Calculated properties

CH₂CHC(O)CCHC* → CHCHC(O)CCHC* + H* on Mo(110) by r2SCAN+rVV10//rev-vdW-DF2 (remark: not checked against measurements) -> energy change of the surface reaction, each species adsorbed on its own -0.62 eV
elementary step CH₃NC(CH₃)NCH₂* + * → CH₃NC(CH₃)NCH* + H* on RuAl(100) with Al termination by rev-vdW-DF2 (remark: not checked against measurements) -> energy change of the surface reaction, each species adsorbed on its own 0.93 eV
the reaction CH3C(CH)NCCH2* → CH3CCH* + CH2CN* on Si-terminated CoSi2(111) by optB88-vdW//rev-vdW-DF2 (remark: not checked against measurements) -> energy change of the surface reaction, each species adsorbed on its own 0.17 eV
decomposition of ScCl₂* to ScCl* and Cl* on the Sc/Si-terminated (010) surface of ScSi indexed with c < a < b by rev-vdW-DF2 (remark: this method puts whole depositions too far uphill; the program warned about an electronic state) -> energy change of the surface reaction, each species adsorbed on its own 0.80 eV
the reaction CH3OH* → CH2OH* + H* on Rh(111) by RPBE//rev-vdW-DF2 (remark: not checked against measurements) -> energy change of the surface reaction, each species adsorbed on its own 0.12 eV
amorphous SiO2 with 4.1 OH per nm², reaction O-H* + RuO4 → O-RuO3(OH)* at a full inhibitor layer of butylphosphonic acid (bound by BuPO3H2 + OH* → PC4H10O3* + H2O; 3.4 per nm²), less one molecule per cell,, 1.45 nm² cell by rev-vdW-DF2//r2SCAN+rVV10 (remark: not checked against measurements; one patch of a glass that a learned potential made; the slab has a lower form) -> reaction energy to the adsorbed products, relative to the separated reactants 0.77 eV
CH₃C(CH₂)NH₂(a) → CH₃C(CH₂)NH(a) + H(a) on NiSi(111)-Ni/Si by optB88-vdW//rev-vdW-DF2 (remark: not checked against measurements) -> energy change of the surface reaction, each species adsorbed on its own -0.40 eV
CH₂NH* → CH₂* + NH* on the Al-terminated γ-TiAl (110) surface by r2SCAN+rVV10//rev-vdW-DF2 (remark: not checked against measurements; the slab's lower magnetic state isn't used) -> energy change of the surface reaction, each species adsorbed on its own -1.47 eV
clean TiN(100), reaction MoO2Cl2 → MoO2Cl* + Cl* at a full inhibitor layer of benzenethiol (bound by PhSH → C6H5S* + ½ H2; 2.8 per nm²), 1.78 nm² surface unit cell by rev-vdW-DF2//r2SCAN+rVV10 (remark: not checked against measurements; the inhibitors move aside, over an unknown barrier) -> reaction energy to the adsorbed products, relative to the separated reactants -2.22 eV
reaction Cu(hfac)(cod)* → Cu(CF3C(O)CC(CF3)O)(cod)* + H* on Cu(111), cod: 1,5-cyclooctadiene, hfac: hexafluoroacetylacetonate by r2SCAN+rVV10//rev-vdW-DF2 (remark: this method puts whole depositions too far uphill) -> energy change of the surface reaction, each species adsorbed on its own -0.02 eV
the reaction AlH(N(CH3)3)* → Al(N(CH3)3)* + H* on Al/Ir-terminated IrAl(110) by rev-vdW-DF2 (remark: this method puts whole depositions too far uphill; a bond is so stretched that an adsorbate may be little more than its pieces) -> energy change of the surface reaction, each species adsorbed on its own -0.32 eV
bare Ru(0001) surface, reaction Hf(NEtMe)4 → Hf(NEtMe)3* + NEtMe* (Hf(NEtMe)4 = tetrakis(ethylmethylamido)hafnium) at a full inhibitor layer of bis(dimethylamino)dimethylsilane (bound by SiMe2(NMe2)2 → SiC6H17N2* + ½ H2; 1.9 per nm²), 1.57 nm² surface unit cell by rev-vdW-DF2//r2SCAN+rVV10 (remark: not checked against measurements; a product has no bond to the surface, and might desorb; other bonds change too; the inhibitors move aside, over an unknown barrier) -> reaction energy to the adsorbed products, relative to the separated reactants 1.41 eV
a-Al₂O₃ with an OH site density of 7.2 sites/nm², reaction O-H* + Ru(EtCp)2 → O-Ru(EtCp)* + EtCpH (Ru(EtCp)2 = bis(ethylcyclopentadienyl)ruthenium) at a full inhibitor layer of acetylacetone (enol) (bound by Hacac + OH* → C5H7O2* + H2O; 3.6 per nm²), less one molecule per cell,, 1.11 nm² surface unit cell by HSE06-D3(BJ)//r2SCAN+rVV10 (remark: not checked against measurements; one patch of a glass that a learned potential made; the slab has a lower form) -> reaction energy to the adsorbed products, relative to the separated reactants 2.12 eV
amorphous Si3N4 with 4.3 NH2 and 4.3 NH per nm², reaction [CH3O3S]* + Hf(NMe2)4 → NMe2* + [CH3O3S]Hf(NMe2)3 (Hf(NMe2)4 = tetrakis(dimethylamido)hafnium) at a full inhibitor layer of methanesulfonic acid (bound by MeSO3H + NH2* → CH3SO3* + NH3; 3.4 per nm²), 1.16 nm² cell by rev-vdW-DF2//r2SCAN+rVV10 (remark: not checked against measurements; its edge-sharing tetrahedra may be unusually reactive; one patch of a glass that a learned potential made; the slab has a lower form) -> reaction energy to the adsorbed products, relative to the separated reactants -1.12 eV, ΔE_rxn (separated reactants → separated products) -0.44 eV
the reaction SiHBr3* → SiBr3* + H* on W(110) by RPBE//rev-vdW-DF2 (remark: not checked against measurements) -> energy change of the surface reaction, each species adsorbed on its own -2.28 eV
Ir(111) with a terrace Cl coverage of 1.0 nm⁻², etch step *IrCl3 + *Cl → IrCl4(g) (the Ir is an adatom, and takes Cl from the terrace), surface unit cell of 1.02 nm² by rev-vdW-DF2//r2SCAN+rVV10 (remark: not checked against measurements) -> reaction energy with the products still adsorbed -0.02 eV
Si(110) surface with all other surface sites capped by H, reaction GaCl3(g) → GaCl2* + Cl* (dissociative adsorption) at two bonded surface atoms (bare Si and bare Si), surface cell area 1.25 nm² by HSE06-D3(BJ)//r2SCAN+rVV10 with a ωB97M-V cluster correction (remark: not checked against measurements) -> E(product) − E(separated reactants) -2.96 eV
Si₀.₅Ge₀.₅(100)-(2×1) with one F per dimer atom, etch step H(g) → H (on its neighbour Si), with the surface's Ge-Si parted (the first reaction of H• near the Ge-Si back bond of (*Si)2(*SiF)GeF), at a site where one Si atom starts bonded to Si at 2.35, Ge at 2.39, Ge at 2.40, Ge at 2.40 Å, 1.22 nm² cell by rev-vdW-DF2//r2SCAN+rVV10 (remark: not checked against measurements; its electronic state is in doubt; one random arrangement of the alloy) -> energy of the product relative to the separated reactants -1.39 eV
conversion of the adsorbed amidinate complex Al(Me-amd)Cl₂ to surface-bound Al(Me-amd)Cl and Cl species on NiAl(110) terminated by a mixed aluminum–nickel layer, Me-amd: N,N'-dimethylacetamidinate by r2SCAN+rVV10//rev-vdW-DF2 (remark: this method puts whole depositions too far uphill) -> energy change of the surface reaction, each species adsorbed on its own 0.13 eV
surface reaction NH₃(ads) + F(ads) → NH₂(ads) + HF(ads) on Si-terminated C49 TiSi₂(021) (a < c < b setting) by RPBE//rev-vdW-DF2 (remark: not checked against measurements) -> energy change of the surface reaction, each species adsorbed on its own 0.34 eV
otherwise H-covered Ge(001)-2×1, reaction Cl* + H* → HCl(g) (recombinative desorption) with one atom from each of two neighbouring top atoms that aren't dimerised (GeH-Cl and SnH-H), 2.56 nm² cell by r2SCAN+rVV10 (remark: not checked against measurements) -> energy change of reaction, final state = separated products 0.29 eV, ΔE_r to the adsorbed product state, prior to desorption 0.13 eV, energy cost of desorbing the gaseous product from the surface 0.17 eV
reaction ring-C6* → chain-C6* on Si-terminated IrSi(011) (axes b < a < c), chain-C6: a chain of bare carbon atoms, ring-C6: a ring of bare carbon atoms by optB88-vdW//rev-vdW-DF2 (remark: not checked against measurements) -> energy change of the surface reaction, each species adsorbed on its own -0.38 eV
reaction Al(C2H5)(Cp)* → Al(Cp)* + C2H5* on Al-terminated Al3Ta(110) by rev-vdW-DF2 (remark: this method puts whole depositions too far uphill) -> energy change of the surface reaction, each species adsorbed on its own 0.13 eV
Al(CH₃CH(CH₂)CH₃)2(Cp)* → Al(CH₃CH(CH₂)CH₃)2* + (Cp)* on the Al/Co-terminated CoAl(110) surface by rev-vdW-DF2 (remark: this method puts whole depositions too far uphill) -> energy change of the surface reaction, each species adsorbed on its own -0.09 eV
otherwise H-terminated 4H-SiC(0001), reaction SiH2(g) → SiH2* (addition to dangling bonds; one Si atom bonds to the bare site) at a bare Si atom, neighbouring Si capped by H, 0.98 nm² simulation cell by rev-vdW-DF2//r2SCAN+rVV10 (remark: not checked against measurements; a structure isn't fully relaxed) -> E(product) − E(separated reactants) -2.54 eV
elementary step *MoH → *Mo + *H on the Si-terminated tetragonal MoSi₂(112) surface by optB88-vdW//rev-vdW-DF2 (remark: this method puts whole depositions too far uphill) -> energy change of the surface reaction, each species adsorbed on its own -0.14 eV
AlCl₂I(a) → AlClI(a) + Cl(a) on RhAl(110)-Al/Rh by RPBE//rev-vdW-DF2 (remark: this method puts whole depositions too far uphill; a pose with a barely broken bond is lower) -> energy change of the surface reaction, each species adsorbed on its own 0.02 eV
hydroxylated m-ZrO₂(1̄11) surface (4.5 bridging OH/nm²), reaction [C2H5O]* + HfCl4 → Cl* + [C2H5O]HfCl3* at a full inhibitor layer of ethanol (bound by EtOH + OH* → C2H5O* + H2O; 4.5 per nm²), 1.33 nm² surface unit cell by ωB97M-V//r2SCAN+rVV10 (remark: not checked against measurements; other bonds change too; the separated products may be too high) -> ΔE_rxn (separated reactants → separated products) -0.27 eV
the reaction CH3CCH* → CH2CCH* + H* on Si-terminated NiSi2(111) by RPBE//rev-vdW-DF2 (remark: not checked against measurements) -> energy change of the surface reaction, each species adsorbed on its own 0.44 eV
reaction Co(tmeda)* → Co* + tmeda* on Co(0001), tmeda: tetramethylethylenediamine by RPBE//rev-vdW-DF2 (remark: this method puts whole depositions too far uphill) -> energy change of the surface reaction, each species adsorbed on its own 1.38 eV
a-HfO₂ with an OH site density of 6.7 sites/nm², reaction Hf(NMe2)4 → HfC8H24N4(H)* (in which the surface's O-H bond parts, with what it took from the surface in brackets; Hf(NMe2)4 = tetrakis(dimethylamido)hafnium) at a full inhibitor layer of hexafluoroacetylacetone (enol) (bound by Hhfac + OH* → C5HO2F6* + H2O; 2.5 per nm²), 1.19 nm² surface unit cell by optB88-vdW//r2SCAN+rVV10 (remark: not checked against measurements; one patch of a glass that a learned potential made; other bonds change too) -> reaction energy to the adsorbed products, relative to the separated reactants -0.59 eV
Cu₂O(100) model of the Cu native oxide, with 5.6 bridging OH sites per nm², reaction O-H* + Ru(EtCp)(NC4H4) → O-Ru(EtCp)* + pyrrole (Ru(EtCp)(NC4H4) = (ethylcyclopentadienyl)(pyrrolyl)ruthenium), 1.43 nm² surface unit cell by HSE06-D3(BJ)//r2SCAN+rVV10 (remark: not checked against measurements) -> reaction energy to the adsorbed products, relative to the separated reactants 0.12 eV, ΔE_rxn (separated reactants → separated products) 0.38 eV, reaction energy for desorption of the gaseous product 0.26 eV